Simulation summary

formula  space group  functional  RI at 589 nm (polarization ⊥ c)  c-axis refractive index at 589 nm
rhombohedral Na7PaO6  R3  r2SCAN shifted to the HSE06 gap  1.74  1.73